DFT results

Calculations on MoVP2I2 (P-6m2) with LDA+U yield a density of states within about 0.2 eV of the Fermi level of 0.713 states/eV per atom, a spin polarisation near the Fermi level of 88.20 % and a largest spin moment on one atom of 1.344 μB.

With PBE, we obtain for CaMnFeP2 (I-4m2) a density of states within about 0.2 eV of the Fermi level of 0.862 states/eV per atom.

With PBEsol, we obtain for Sc2PCl3 (P4/mmm) (+3% uniaxial strain along [110]) a density of states within about 0.2 eV of the Fermi level of 0.324 states/eV per atom, an energy relative to the unstrained cell of 5.905 meV/atom and a uniaxial stress, positive in tension of 2.949 GPa.

Calculations on SnGe (Imm2) (-1% biaxial strain in the (010) plane) with LDA (remark: doubtful) yield a density of states within about 0.2 eV of the Fermi level of 0.117 states/eV per atom.